DFT results

## CSi<sub>5</sub> (space group Amm2)
GFN1-xTB (tight binding) results
volume: 18.0 Å³/atom